Compound	Space group	System	Functional	Remark	Result
ordered CaHf0.5Zr0.5O3	P2_1/c, #14	Zr-site Nb, at the defect's most favorable μ limit	r2SCAN with HSE06 band edges	further charges may be stable	formation energy in the +1 charge state with the Fermi level at the valence band maximum -3.88 eV; formation energy in the 0 charge state with the Fermi level at the valence band maximum 0.66 eV; formation energy in the -1 charge state with the Fermi level at the valence band maximum 5.65 eV; formation energy in the -2 charge state with the Fermi level at the valence band maximum 11.21 eV; formation energy in the -3 charge state with the Fermi level at the valence band maximum 17.90 eV
KNaNdTaO5	P4/nmm, #129	K antisite on the Na site, at the defect's most favorable μ limit	r2SCAN with HSE06 band edges	further charges may be stable	formation energy in the 0 charge state with the Fermi level at the valence band maximum 0.54 eV
Sr2GaNbO6	I4/m, #87	Nb vacancy, at the defect's most favorable μ limit	r2SCAN with HSE06 band edges	-	formation energy in the +3 charge state with the Fermi level at the valence band maximum 1.72 eV; formation energy in the +2 charge state with the Fermi level at the valence band maximum 2.98 eV; formation energy in the 0 charge state with the Fermi level at the valence band maximum 6.36 eV; formation energy in the -1 charge state with the Fermi level at the valence band maximum 8.06 eV; formation energy in the -2 charge state with the Fermi level at the valence band maximum 10.09 eV; formation energy in the -3 charge state with the Fermi level at the valence band maximum 12.33 eV
ordered Sn0.125Ge0.875Te	R3m, #160	Ge-site Ga, 9b position, fractional coordinates 0.17, 0.83, 0.33, optimal growth conditions for forming the defect	r2SCAN+rVV10 with HSE06 band edges	-	formation energy in the 0 charge state with the Fermi level at the valence band maximum 0.50 eV; formation energy in the -1 charge state with the Fermi level at the valence band maximum 0.50 eV
rock-salt MgO	-	C interstitial, at the defect's most favorable μ limit	r2SCAN with HSE06 band edges	-	formation energy in the +4 charge state with the Fermi level at the valence band maximum -1.85 eV
K3VO3S	P21/m	Mn on V's site, in the growth that favours it most	r2SCAN with HSE06 band edges	further charges may be stable	formation energy in the +2 charge state with the Fermi level at the valence band maximum 0.87 eV; formation energy in the +1 charge state with the Fermi level at the valence band maximum 0.44 eV; formation energy in the 0 charge state with the Fermi level at the valence band maximum 1.14 eV; formation energy in the -1 charge state with the Fermi level at the valence band maximum 4.37 eV
tetragonal DyNbO4	-	Nb interstitial, at the defect's most favorable μ limit	r2SCAN with HSE06 band edges	-	formation energy in the +5 charge state with the Fermi level at the valence band maximum -13.64 eV; formation energy in the +4 charge state with the Fermi level at the valence band maximum -10.54 eV; formation energy in the +3 charge state with the Fermi level at the valence band maximum -7.66 eV; formation energy in the +2 charge state with the Fermi level at the valence band maximum -4.37 eV; formation energy in the +1 charge state with the Fermi level at the valence band maximum -0.92 eV; formation energy in the 0 charge state with the Fermi level at the valence band maximum 3.44 eV
Nd(IO3)3	P21/c	interstitial O, in equilibrium with the phases into which the crystal would decompose	r2SCAN with HSE06 band edges	-	formation energy in the +2 charge state with the Fermi level at the valence band maximum -1.34 eV; formation energy in the +1 charge state with the Fermi level at the valence band maximum 0.03 eV
yavapaiite-type BaHf(PO4)2	-	Ba interstitial, at the defect's most favorable μ limit	r2SCAN with HSE06 band edges	further charges may be stable	formation energy in the +1 charge state with the Fermi level at the valence band maximum -0.64 eV
beta-Y2Si2O7	C2/m, #12	Y-site Ni, at the defect's most favorable μ limit	r2SCAN with HSE06 band edges	-	formation energy in the +1 charge state with the Fermi level at the valence band maximum 1.42 eV
ordered Mg0.25Cd0.75O	P-43m, #215	Cd interstitial, at the defect's most favorable μ limit	r2SCAN with HSE06 band edges	further charges may be stable	formation energy in the +2 charge state with the Fermi level at the valence band maximum -2.56 eV; formation energy in the +1 charge state with the Fermi level at the valence band maximum -0.85 eV; formation energy in the 0 charge state with the Fermi level at the valence band maximum 0.95 eV
rock-salt CaO	Fm-3m	S on O's site, in the growth that favours it most	r2SCAN with HSE06 band edges	-	formation energy in the +2 charge state with the Fermi level at the valence band maximum 1.63 eV; formation energy in the +1 charge state with the Fermi level at the valence band maximum 1.40 eV
Y3BiO7	P-1, #2	Bi-site W, 1a site (0, 0, 0), in equilibrium with the host's decomposition products	r2SCAN with HSE06 band edges	-	formation energy in the +1 charge state with the Fermi level at the valence band maximum -1.42 eV
MgBeSe2	I-42d	Mn on Mg's site, in the growth that favours it most	r2SCAN with HSE06 band edges	-	formation energy in the +2 charge state with the Fermi level at the valence band maximum 0.30 eV; formation energy in the +1 charge state with the Fermi level at the valence band maximum -0.28 eV; formation energy in the 0 charge state with the Fermi level at the valence band maximum 0.01 eV
Ga4SiO8	C2/m, #12	Ga-site Mn, 4i site at (0.46, 0, 0.28), under the growth conditions most favorable for the defect	r2SCAN with HSE06 band edges	further charges may be stable	formation energy in the +4 charge state with the Fermi level at the valence band maximum -1.47 eV; formation energy in the +2 charge state with the Fermi level at the valence band maximum -2.04 eV; formation energy in the +1 charge state with the Fermi level at the valence band maximum -0.77 eV; formation energy in the 0 charge state with the Fermi level at the valence band maximum 1.32 eV
α-Al2O3	R-3c	V on Al's site, in the growth that favours it most	r2SCAN with HSE06 band edges	-	formation energy in the +2 charge state with the Fermi level at the valence band maximum -4.56 eV; formation energy in the +1 charge state with the Fermi level at the valence band maximum -2.58 eV; formation energy in the 0 charge state with the Fermi level at the valence band maximum 0.56 eV; formation energy in the -1 charge state with the Fermi level at the valence band maximum 5.83 eV
BiSbTe3	P2/m, #10	Sb-site Mn, at the defect's most favorable μ limit	r2SCAN+rVV10 with HSE06 band edges	further charges may be stable	formation energy in the -1 charge state with the Fermi level at the valence band maximum 0.44 eV
Ba4Ti3O10	Fmm2	Fe on Ti's site, site 8c at 0 0.14 0.49, in the growth that favours it most	r2SCAN with HSE06 band edges	-	formation energy in the +4 charge state with the Fermi level at the valence band maximum -0.71 eV; formation energy in the +3 charge state with the Fermi level at the valence band maximum -1.07 eV; formation energy in the +1 charge state with the Fermi level at the valence band maximum -1.01 eV; formation energy in the 0 charge state with the Fermi level at the valence band maximum 0.45 eV
BiBO3	P2_1/c, #14	Bi-site Pb, at the defect's most favorable μ limit	r2SCAN with HSE06 band edges	-	formation energy in the +1 charge state with the Fermi level at the valence band maximum 0.38 eV
xenotime-type ScPO4	-	Sc-site Hf, at the defect's most favorable μ limit	r2SCAN with HSE06 band edges	further charges may be stable	formation energy in the +1 charge state with the Fermi level at the valence band maximum -3.88 eV; formation energy in the 0 charge state with the Fermi level at the valence band maximum 1.83 eV
Zn3BeO4	Pmn2_1, #31	Zn-site Gd, Wyckoff site 2a, (x, y, z) = (0, 0.15, 0), atomic chemical potentials minimizing the defect formation energy	r2SCAN with HSE06 band edges	further charges may be stable	formation energy in the +1 charge state with the Fermi level at the valence band maximum -1.54 eV; formation energy in the 0 charge state with the Fermi level at the valence band maximum 1.89 eV
ordered In0.5Al0.5Sb	R3m, #160	Al interstitial, at the defect's most favorable μ limit	r2SCAN+rVV10 with HSE06 band edges	further charges may be stable	formation energy in the +1 charge state with the Fermi level at the valence band maximum 1.35 eV; formation energy in the 0 charge state with the Fermi level at the valence band maximum 2.51 eV
TiGe2O6	C2/c	Al on Ge's site, in the growth that favours it most	r2SCAN with HSE06 band edges	-	formation energy in the +2 charge state with the Fermi level at the valence band maximum 0.10 eV; formation energy in the 0 charge state with the Fermi level at the valence band maximum 2.06 eV; formation energy in the -1 charge state with the Fermi level at the valence band maximum 3.63 eV
Sc6WO12	R-3, #148	Sc antisite on the W site, at the defect's most favorable μ limit	r2SCAN with HSE06 band edges	-	formation energy in the +1 charge state with the Fermi level at the valence band maximum 4.09 eV; formation energy in the 0 charge state with the Fermi level at the valence band maximum 5.19 eV; formation energy in the -3 charge state with the Fermi level at the valence band maximum 8.83 eV